The (001) surface of V2Al3 [P4132] (6.6 Å film) was studied in PBEsol, where its vacuum work function equals 4.26 eV.